Computed values

PBE0-D3(BJ) gives the gas-phase reaction AlF3(C2H4) → AlF3 + C2H4 an Al-C bond distance to the departing ligand in the reactant complex of 2.457 Å, a total Wiberg-Mayer bond order to the dissociating ligand of 0.30, an atoms-in-molecules (AIM) charge on the leaving ligand in the reactant of 0.06 e and a ΔE_elec for dissociation into unrelaxed fragments of 98 kJ/mol.

hybrid DFT (HSE06) gives Ta replacing Sn (Ta_Sn) in tetragonal rutile SnO2 (atoms exchanged with reservoirs of the pure elements) (remark: a hybrid suits this metal reservoir poorly; not checked against measurements) a defect formation energy at mid-gap of -5.31 eV, a thermodynamically stable charge state at EF = E_VBM + Eg/2 of 1 e and an E_f(q = +1, EF = E_VBM) of -6.75 eV.

r2SCAN+rVV10//rev-vdW-DF2 predicts that the reaction Ru(CH3C(O)CHC(CH2)O)(acac)2* → Ru(acac)2* + CH3C(O)CHC(CH2)O* on Ru(10-15) (acac: acetylacetonate) (remark: this method puts whole depositions too far uphill) has a ΔEr (each adsorbed species calculated separately) of -1.20 eV.

r2SCAN-D4//ωB97X-D3(BJ) gives the gas-phase dissociative electron attachment e⁻ + AlMe(nPr) → Al(nPr) + CH3⁻ (remark: not checked against measurements) a thermochemical reaction threshold ΔE(0 K) of 2.18 eV.

PBEsol on r2SCAN+rVV10 geometries gives Hf dopant on the Al sublattice at the (10-10)-plane 180° domain wall in wurtzite AlN (zigzag IDB*, εxx = εyy = +4% with z along the polar axis, charge q = +1, 1 defect per 94 Å² of domain wall, wall displaced as a flat plane) (remark: not checked against measurements; uncorrected for its images' field, which can attract the wall) a ΔE‡ of the domain-wall step through the defect, easier direction of 1.520 eV, a harder-direction activation barrier for a domain-wall step across the defect of 1.593 eV, a maximum cumulative energy rise as the domain wall passes the defect, easier direction of 1.881 eV and an overall activation energy for the domain wall to cross the defect, harder direction of 1.907 eV.

hybrid DFT (HSE06) gives an O atom (bonded to 2 Al at 1.75 to 1.77 Å with an angle of 110°; 4.8 Å into the amorphous Al2O3 from the interface) in a stack of amorphous HfO2 on amorphous Al2O3 (remark: one small model of the interface) a ground-state intrinsic atomic orbital charge q_IAO of O of -0.90 e.

rev-vdW-DF2//r2SCAN+rVV10 predicts that the reaction O-H* + HfCp2Me2 → O-Hf(C5H5)2Me* + CH4 (HfCp2Me2 = bis(cyclopentadienyl)dimethylhafnium) on model native oxide of Cu: Cu2O(100), bridging OH coverage 5.6 per nm² (1.43 nm² surface unit cell) (remark: not checked against measurements) has a reaction energy from the separated reactants to the adsorbed products of -2.36 eV, a ΔEr for non-interacting reactants going to non-interacting products of -2.18 eV and a by-product desorption energy of 0.18 eV.

a mean-field microkinetic model on RPBE//rev-vdW-DF2 (worse than guessing on published processes) gives thermal ALD of TaN on N-terminated ε-TaN(10-11) from TaCl5, then NH3 (doses: 10 Pa for 2 s then 100 Pa for 10 s, with 5 s purges) (remark: this model missed its lab check; the model lacks some of a nitride's states, so a lack of growth may be false; no growth of TaN; that may be false, as this functional puts deposition too far uphill; not yet steady) a net GPC (N, 200 °C) of 0.00 atoms/nm² and a net GPC (Ta, 200 °C) of 0.00 atoms/nm².

transition-state theory on r2SCAN+rVV10 gives the reaction O-H* + Hf(OtBu)4 → O-Hf(OtBu)3* + tBuOH (Hf(OtBu)4 = tetrakis(tert-butoxo)hafnium) at a full inhibitor layer of acetylacetone (enol) (bound by Hacac + OH* → C5H7O2* + H2O; 3.3 per nm²) on amorphous HfO2 surface with an OH density of 6.7 nm⁻² (1.19 nm² surface unit cell, gas-phase pressure of 10 Pa) (remark: not checked against measurements; crowded by its periodic images; from a constrained structure, not a true saddle; one patch of a glass that a learned potential made; with estimated vibrations) a log10 of the prefactor of the reaction from the adsorbed state in s⁻¹ at 250 °C of 8.8 and a base-10 logarithm of the unimolecular rate constant from the adsorbed state in s⁻¹ at 250 °C of -30.1.

hybrid DFT (HSE06) gives Mn at an interstitial site (Mn_i) in Si-I (lowest-energy configuration for each charge state) a relaxation volume at charge +2, Fermi level at the top of the valence band of 10.9 Å³, a ΔV_rel (q = +2, EF = EC) of 5.2 Å³, a change in formation energy per unit tensile biaxial strain in the (001) plane for charge state +2 with the Fermi level at the valence band maximum of -84 meV/% and a strain coefficient of the formation energy for uniaxial stress along [110], tension positive, charge state q = +2, EF = VBM of -39 meV/%.

LAK on r2SCAN geometries predicts that an O atom (bonded to 3 In and 1 Zn; 3.58 Å from the defect) at interstitial H (charge -1; as a hydroxyl; nearest metals In at 2.4 Å, In at 2.7 Å, In at 2.7 Å, In at 2.7 Å and In at 2.8 Å) in non-crystalline In-Zn oxide of metal composition In:Zn = 5:1 (remark: such values missed their lab check; a learned potential made the glass; it may ionize in a larger cell; metals trap two of the electrons, and in HSE06 such forms are almost never as stable as charge +1) has a ¹⁷O quadrupolar coupling constant C_Q of -2.44 MHz.

DFT (r2SCAN) predicts that Nb solute atom at a CSL interface of Mo(110) and Ru(0001) (solute coverage 1 atom per 1.05 nm², 15:16 coincidence cell, 24.7° rotation, Ru strained 3% and 0.9%) (remark: this method missed its lab check; an idealized interface, with no sites tried inside the Ru) has a change in ideal work of separation per segregant atom, Rice-Wang thermodynamic model, segregant on the Mo fracture surface (negative if embrittling) of -0.04 eV and a W_sep(segregated) − W_sep(clean), solute on the Mo free surface of -0.01 J/m^2.

r2SCAN+rVV10 predicts that the reaction 1/2 F2(g) → F(surface) on Mo(110), with half a layer of O in threefold hollows (2×1), after adsorbing 14.3 F per nm² (1.12 nm² cell) (remark: this method missed its lab check; a rebuilt layer, which a real surface needn't reach) has an integral reaction energy at this coverage, averaged from zero coverage of -3.58 eV and an average reaction energy from 10.7 per nm² to this coverage of -3.17 eV.

DFT (r2SCAN) predicts that the polar Pca2₁ phase of Hf0.5Zr0.5O2 with 6.25 cat.% Cd and compensating vacancies on 3.12% of O sites (stress-free, one Hf15Zr15Cd2O62 SQS, monodomain, 1 = long axis, 3 = polarization direction with fluorite as the nonpolar reference) (remark: not checked against measurements) has a piezoelectric tensor component e33 of -0.99 C m⁻², a piezoelectric tensor component e31 of -1.29 C m⁻², a piezoelectric tensor component e32 of -1.48 C m⁻², a piezoelectric tensor component e15 of -0.16 C m⁻² and a piezoelectric tensor component e24 of 0.57 C m⁻².

hybrid DFT (HSE06) predicts that Ti on W's site beside a vacancy of S in free-standing monolayer 2H-WS2 (remark: not checked against measurements) has a formation energy when neutral (from hcp Ti, bcc W and α-S) of 2.54 eV.

harmonic transition-state theory on RPBE//rev-vdW-DF2 gives the surface reaction SiHI* → SiH* + I* on the Si-terminated MnP-type RhSi(011) surface (axes b < a < c) a decadic logarithm of the forward rate coefficient in s⁻¹ at 200 °C of 10.3, a decadic logarithm of the forward rate coefficient in s⁻¹ at 300 °C of 10.7, a decadic logarithm of the forward rate coefficient in s⁻¹ at 400 °C of 11.0 and a log10 of the site-normalized backward rate constant in s⁻¹ at unit coverages, 300 °C of 11.1.

r2SCAN on r2SCAN+rVV10 geometries gives a surface O atom (bonded to H and Al, and to Si of the adsorbate; 0.1 Å below the adsorbate-free surface's top heavy atom) beside intact adsorbed SiCl2 on OH-terminated amorphous Al2O3 (7.2 OH nm⁻²) (at a coverage of 0.90/nm²) (remark: one small patch, and a learned potential made the glass; the surface is metastable, as it has a lower form; at best metastable, as a reacted form is lower; a bond of the surface opens) a ground-state Bader charge of O of -1.51 e and a Bader charge of O with the core hole (hole charge included) of -1.09 e.

r2SCAN+rVV10 predicts that ZrO2:Al,Ga (antipolar Pbca, Al = 3.12% of cations, Ga = 3.12% of cations, compensating V_O = 1.56% of O sites) (σ = 0, single SQS configuration, Zr30AlGaO63) has a cell volume normalised by the number of cation sites of 33.37 Å³.

detailed balance with unit sticking on r2SCAN+rVV10//rev-vdW-DF2 gives Nb(CH3O)5 surface species on a NbSi2(10-12) slab with silicon termination (remark: the same calculation in rev-vdW-DF2 missed its lab check on binding energies) a log10 k_des (s⁻¹) at 200 °C of -7.0, a log10 k_des (s⁻¹) at 300 °C of -1.9 and a log10 k_des (s⁻¹) at 400 °C of 1.7.

r2SCAN+rVV10 gives polar orthorhombic (Pca21) Hf0.5Zr0.5O2 with Al on 3.12% of the cation sites and F on 1.56% of the anion sites (stress-free, one quasi-random Zr16Hf15AlO63F cell, single domain, axis 1 the long one and 3 along the polarization as counted from fluorite) (remark: not checked against measurements) a piezoelectric strain constant d33 of -2.2 pm/V, a piezoelectric strain constant d31 of -3.4 pm/V, a piezoelectric strain constant d32 of -2.4 pm/V, a piezoelectric strain constant d15 of -3.6 pm/V, a piezoelectric strain constant d24 of 7.3 pm/V and a d33,f (clamped film, along c) of -3.91 pm/V.

r2SCAN-D4/SMD//B3LYP-D4 predicts that the aqueous cleavage of the Si-O bond of SiF-O at a corner of the cage Si4O6, whose other corners bear H (a cluster model of SiO2) by water (+3 explicit H2O, pure H2O, associative) (remark: this method missed its lab check) has a ΔG of the reactant complex vs. separated reactants (25 °C) of 20.6 kJ/mol, a Gibbs energy of activation Δ‡G for TS1 measured from the isolated reactants (formation of the Si-O bond, 25 °C) of 28.6 kJ/mol, a ΔG of the first intermediate (adduct) vs. separated reactants at 25 °C of 8.6 kJ/mol, a Gibbs free energy change from the isolated reactants to the second transition state (hydrogen transfer) at 25 °C of 14.0 kJ/mol, a ΔG(IM2) relative to isolated reactants (adduct, T = 25 °C) of 11.4 kJ/mol and a G(product complex) − G(separated reactants) at 25 °C of -76.4 kJ/mol.

transition-state theory on HSE06-D3(BJ)//r2SCAN+rVV10 with a ωB97M-V cluster correction gives the etch step (*Ge)SiH2F + H2O(g) → *GeH + SiH2F(OH)(g) (H2O breaking the last Si-Ge back bond) on H-covered Ge(111) with one adatom bound to each topmost Ge (1.25 nm² supercell) (remark: r2SCAN+rVV10 missed its lab check on barriers) a log₁₀[r(1 Torr, 25 °C)/s⁻¹] for reaction from the gas phase (r per free site) of -13.6, a log₁₀[r(1 Torr, 250 °C)/s⁻¹] for reaction from the gas phase (r per free site) of -7.2, a log₁₀[r(1 Torr, 600 °C)/s⁻¹] for reaction from the gas phase (r per free site) of -3.7, a log10 of the elementary-step rate constant in s⁻¹ from the adsorbed state at T = 25 °C of -6.8 and a log10 of the elementary-step rate constant in s⁻¹ from the adsorbed state at T = 250 °C of 1.3.

optB88-vdW//rev-vdW-DF2 predicts that the elementary step H2O(ads) + Cl(ads) → HCl(ads) + OH(ads) on tetragonal WSi2(112) with Si termination (remark: not checked against measurements) has a ΔEr (each adsorbed species calculated separately) of 0.27 eV.

r2SCAN with HSE06 band edges gives As replacing O (As_O) in Dy2O3 (Ia-3) (under the most favourable growth conditions for the dopant, Δμ_As = 0 eV and Δμ_O = -3.94 eV relative to the elemental phases) (remark: an unsure finite-size correction; the guest's 4f shell is frozen; not checked against measurements) an E_f(q = +5, EF = E_VBM) of -7.14 eV, an E_f(q = +4, EF = E_VBM) of -4.94 eV and an E_f(q = +3, EF = E_VBM) of -3.49 eV.